Calculated properties

We ran r2SCAN+rVV10 with HSE06 band edges on Sb-site Pb in BiSbTe<sub>3</sub> (space group P2/m) (chemically ordered alloy) (remark: this method missed its lab check) and found that its highest stable charge is 0.00 e and its lowest stable charge is -1 e.

When the Ca–Ca complex (Ca<sub>Ga</sub>–Ca<sub>Ga</sub>) in GaN (q = -1, S = 1/2, approximate Cs symmetry) is calculated with r2SCAN on HSE06 geometries, the net spin on all the Ca atoms is 0.05 electrons, the net spin on all the Ga atoms is -0.02 electrons and the net spin on all the N atoms is 0.97 electrons.